Simulation summary

HSE06 run on AgCuRb4P2 (#12), 1/1 SL finished: ΔH_f = -0.33 eV atom⁻¹